Within DFT (r2SCAN), beryllium and silicon co-doped AlN, rocksalt phase, at 16.7% and 16.7% of the cation sites, respectively (stress-free, one quasi-random Al32Be8Si8N48 cell) (remark: not checked against measurements) is found to have an a lattice parameter of 3.983 Å.

Within r2SCAN+rVV10, zinc blende AlN with Sr on 8.33% of the cation sites and Si on 8.33% of the cation sites (stress-free, one quasi-random Al40Sr4Si4N48 cell) (remark: not checked against measurements) is found to have an a lattice parameter of 4.440 Å.

the aqueous cleavage of the Si-Sn bond of SiH2(OH)-SnH3 (a cluster model of SiGeSn) by HF2⁻ (3 further explicit waters, etchant at 1 mol/L, an alternative to the lowest path found, direct path with no adduct) was studied in r2SCAN-D4/SMD//B3LYP-D4 (remark: this method missed its lab check), where its ΔG‡ at 25 °C (maximum rise in G from the reactants or any prior minimum) equals 46.6 kJ mol⁻¹.

Within DFT (r2SCAN), TaAl3 (tantalum trialuminide) (I4/mmm, #139) (D022 structure, under a constant hydrostatic pressure of 4 GPa, in tension along [001], other stresses relaxed, stress and strain counted from the hydrostatic state) is found to have a lateral strain normal to both the tensile axis and [100] at 1% elongation of -0.2 %, a lateral strain normal to both the tensile axis and [100] at 2.5% elongation of -0.4 %, a lateral strain normal to both the tensile axis and [100] at 5% elongation of -0.7 %, a lateral strain normal to both the tensile axis and [100] at 7.5% elongation of -1.0 %, a lateral strain normal to both the tensile axis and [100] at 10% elongation of -1.2 % and a lateral strain normal to both the tensile axis and [100] at 12.5% elongation of -1.3 %.

Within PBE0-D3(BJ)//ωB97X-D3(BJ), the gas-phase abstraction Ni(EtCp)2 + CH3 → Ni(cyclo[C(CHCH3)CHCHCHCH])(EtCp) + CH4 (remark: the same calculation in ωB97M-V missed its lab check on transition metals' reaction enthalpies) is found to have a Δ_rH(298 K) of -93.3 kJ mol⁻¹.

Within DFT (r2SCAN), an O atom (bonded to 2 In and 2 Ga; to 1 In and 2 Ga without the defect; 3.36 Å from the defect) at interstitial H (charge +1; as a hydroxyl; nearest metals Ga at 2.5 Å, In at 2.6 Å, Ga at 2.7 Å, Ga at 2.8 Å and In at 3.2 Å) in amorphous oxide of In and Ga in the atomic ratio 1:2 (remark: such values missed their lab check; a learned potential made the glass) is found to have an electric quadrupole coupling constant C_Q of the O-17 nucleus of -3.37 MHz and an asymmetry parameter η of the electric field gradient tensor of 0.49.

Within DFT (PBEsol), the band of the bend of OH bonded to Al and Hf (mixed with the Al-C stretch of CH2 bonded to Al and C; the lower in wavenumber of 2 such; one mode per cell) at the reacting site after the step O-H* + AlEt3 → O-AlEt2* + C2H6 on hydroxylated m-HfO2(-111) with 2.3 terminal and 2.3 bridging OH groups per nm² (1.3 nm² cell) (remark: such values missed their lab check in r2SCAN+rVV10; the product may have lower forms) is found to have a harmonic vibrational frequency of 569 cm⁻¹.

A Ga atom (bonded to 4 O at 1.82 to 1.86 Å) (the 2nd highest in coupling of 3 such) in amorphous multicomponent oxide with In, Ga and Zn cations in a mole ratio of 1:4:1 (defect-free, quenched sample 3) was studied in LAK on r2SCAN geometries (remark: such values missed their lab check; a learned potential made the glass), where its quadrupole interaction constant C_Q of the ⁷¹Ga nucleus equals 16.2 MHz.

Within hybrid DFT (HSE06), Si on C's site near the interface of nitrided SiO2 on the polar faces of 4H-SiC (0.4 Å into the 4H-SiC from interface 2, the C face, (000-1), of 4H-SiC against nitrided SiO2, at a site bonded to 1 O + 3 Si) (remark: one site in one model; one charge is only metastable; a charge may be bound only by the small cell; this method missed its lab check) is found to have a -1/-2 trap level above the valence band edge of amorphous SiO2 of 6.25 eV and an E_CBM(a-SiO2) − ε(-1/-2) of 1.22 eV.

Within r2SCAN+rVV10, the reaction Al(NH2)3* → Al vacancy + Al(NH2)3(g) at a top Al atom (originally bonded to 3 O and 3 F) on fluorinated α-Al2O3(0001) with 15.3 F/nm² (1.37 nm² cell) (remark: not checked against measurements) is found to have an E_des(etch product) of 5.07 eV.

Within r2SCAN+rVV10, a single Ge adatom on Re(0001) (remark: this method missed its lab check on barriers) is found to have an adatom migration barrier for hopping in the most favourable direction of 0.198 eV.

Within HSE06 ΔSCF on r2SCAN+rVV10 geometries, a C atom (in C9H24N3Zr; bonded to 3 H and C; one of 3 alike) of the adsorbed product of the step O-H* + Zr(NEtMe)4 → O-Zr(NEtMe)3* + HNEtMe on amorphous Ta2O5 surface at a coverage of 4.7 OH per nm² (coverage 0.79 per nm²) (remark: not checked against measurements; one small patch, and a learned potential made the glass; the surface is metastable, as it has a lower form; the product may have lower forms) is found to have a shift in C 1s core-electron binding energy from that of C bonded to 3 H and C in gas-phase Zr(NEtMe)4 of -0.69 eV.

(001)-oriented polar orthorhombic Hf0.5Zr0.5O2 (space group Pca2_1) between short-circuited tantalum-terminated TaN(111) electrodes (8 cation planes thick, ordered alloy, rock-salt TaN strained to fit the film, abrupt single-domain model, polarization counted from cubic fluorite, with 1/2 O removed for each outermost cation at its top interface, polarized away from the top interface) was studied in RPBE on r2SCAN+rVV10 geometries (remark: not checked against measurements; an electrode reconstructed), where its out-of-plane electric field E_z inside the film (negative if antiparallel to P) equals 3.1 MV/cm.

An O atom (bonded to Mo) of intact adsorbed MoO2Cl2 on clean bixbyite Y2O3(111) surface (coverage 0.52 per nm²) was studied in r2SCAN on r2SCAN+rVV10 geometries (remark: partly dissociated, with a bond stretched by over 18%; at best metastable, as a reacted form is lower; less sure, as electrons probably drifted into a level that the hole pulls down), where its final-state Bader charge of O, including the core-hole charge equals -0.49 e and its adsorbate Bader electron gain in the core-hole state (overstates charge transfer) equals 0.41.

Within transition-state theory on r2SCAN+rVV10, the reaction Al-O + HBr → Al-Br + H-O of one molecule with one Al-O bond in amorphous Al2SiO5 network (at one 1.81 Å bond picked as typical, with the attacked Al bonded to 4 O, and the leaving O to 3 Al at angles of 110° and 115° to the bond) (remark: not checked against measurements; a learned potential made the glass; other bonds change too; the attacked bond doesn't fully break; no tunnelling or back reaction) is found to have a decadic logarithm of the kinetic prefactor in s⁻¹ with the zero-point vibrational term at 25 °C of 13.4, a decadic logarithm of the kinetic prefactor in s⁻¹ with the zero-point vibrational term at 400 °C of 12.9 and a decadic logarithm of the kinetic prefactor in s⁻¹ with the zero-point vibrational term at 900 °C of 12.7.

Within DFT (r2SCAN), an O atom (bonded to 2 In and 2 Zn; 2.76 Å from the defect) at interstitial H (charge -1; as H on metal; nearest metals Zn at 1.7 Å, In at 2.0 Å, Zn at 2.5 Å, In at 3.1 Å and In at 3.3 Å) in amorphous In-Zn oxide (In:Zn = 2:1) (remark: not checked against measurements; a learned potential made the glass; usually not the lowest form at this charge; includes a lasting rearrangement of the glass; without the cell's charged background, about 0.2 eV higher per unit of positive charge; with the core hole its sign may differ) is found to have an initial-state ΔBE(O 1s) vs. the O mean in the defect-free film of 0.08 eV and an O 1s BE shift (initial state only, same atom, defective minus pristine) of -0.06 eV.

Within LAK on r2SCAN geometries, an O atom (bonded to 1 In and 2 Ga; 3.21 Å from the defect) at an O vacancy (charge 0; the missing O was bonded to 2 In and 2 Ga; nearest metals Ga at 1.7 Å, In at 2.3 Å, Ga at 2.4 Å, In at 2.5 Å and Ga at 3.5 Å) in amorphous oxide of In and Ga in the atomic ratio 3:1 (remark: such values missed their lab check; a learned potential made the glass; the structure isn't a minimum in HSE06; it may ionize in a larger cell) is found to have an electric quadrupole coupling constant C_Q of the O-17 nucleus of 3.41 MHz.

Within HISS, Mg on Si's site next to a vacancy of Si in 4H-SiC (P63mc) (on the hexagonal site of Si and the quasi-cubic site of Si, net spin 2 μB at charge -2 and 3 μB at charge -3) (remark: the same atoms are lower as another defect; the spin is unsure; may be a broken-symmetry spin state; the pair isn't bound at some charges; such values missed their lab check) is found to have a vertical emission energy for radiative electron capture at charge state -2 of 0.81 eV, a Franck-Condon photoionization energy for electron release from charge -3 of 1.39 eV, a photon energy of vertical emission on hole capture at charge -3, if radiative of 2.29 eV and a vertical optical ionization energy, hole to the valence band, initial charge state -2 of 2.87 eV.

Within r2SCAN on r2SCAN+rVV10 geometries, a Si atom (in F2Si; bonded to 2 F, and to 2 O of the surface) of the adsorbed product of the step O-H* + O-SiF3* → (O)2SiF2* + HF (earlier: SiF4 binds at O-H and loses F as HF) on amorphous SiO2 with 4.1 OH per nm² (coverage 0.69 per nm²) (remark: one small patch, and a learned potential made the glass; the surface is metastable, as it has a lower form; the product may have lower forms) is found to have a ground-state QTAIM charge of Si of 3.25 e, a final-state Bader charge of Si, including the core-hole charge of 3.56 e and an adsorbate Bader electron gain in the core-hole state (overstates charge transfer) of 0.43.

Within DFT (r2SCAN), an O atom (bonded to 1 Ga and 2 Zn; to 2 Ga and 2 Zn without the defect; 3.58 Å from the defect) at interstitial H (charge +1; as a hydroxyl; nearest metals Ga at 2.4 Å, Zn at 2.5 Å, Ga at 3.2 Å, Ga at 3.3 Å and In at 3.4 Å) in amorphous InGaZnO4 quenched at 270 K/ps (remark: not checked against measurements; a learned potential made the glass; without the cell's charged background, about 0.2 eV higher per unit of positive charge; with the core hole its sign may differ) is found to have an initial-state ΔBE(O 1s) vs. the O mean in the defect-free film of -0.02 eV and an O 1s BE shift (initial state only, same atom, defective minus pristine) of -0.47 eV.

Within r2SCAN+rVV10, perovskite BaTiO3:Ta,N (1 Ta_Ti + 1 N_O per 8 f.u.) (lowest arrangement found, stress-free, space group Cm, pseudocubic axes a ≤ b ≤ c) (remark: not checked against measurements) is found to have a unit cell parameter a of 4.007 Å, a cell parameter along the b axis of 4.007 Å, a unit-cell edge length c of 4.050 Å, a V_cell/Z of 65.01 Å^3, an avg. ∠M–X–M (X = anion linking MX₆ octahedra) of 172.5 ° and a largest deviation of α, β or γ from 90° of 0.1 °.

Within hybrid DFT (HSE06), interstitial C near the interface of Al2O3 on 4H-SiC(0001) (4.0 Å into the amorphous Al2O3 from interface 2, the C face, (000-1), of 4H-SiC against Al2O3, bonded to 1 Al + 2 O at charge +2, bonded to 5 Al at charge -4, Fermi level at the VBM of 4H-SiC, against graphite) (remark: one site in one model; includes a wider rearrangement of the stack; not converged with the cell's size; its depth differs with its charge; not checked against measurements) is found to have a defect formation energy E_f for q = -1 of 6.19 eV.

Within PBEsol on r2SCAN geometries, Bi migration by the vacancy mechanism in TaSi2 (P6222) (on Si's site, paired with a vacancy of Si) (remark: not checked against measurements; activation energies built on it missed their lab check) is found to have a diffusion barrier along [001] of 1.49 eV, an upper bound on the migration barrier for three-dimensional diffusion of 1.54 eV and an energy of the highest solute–vacancy exchange transition state above the lowest-energy solute–vacancy pair of 0.57 eV.

Within rev-vdW-DF2//r2SCAN+rVV10, the removal of one surface atom as ZrBr4(g) on hydroxylated monoclinic ZrO2(001) with a bridging OH coverage of 7.5 per nm², in which 5.6 OH per nm² have been replaced by Br (1.07 nm² cell) (remark: not checked against measurements; an upper bound) is found to have an energy required for removal at the least strongly held site found, any ligands being taken from the surface of 3.20 eV.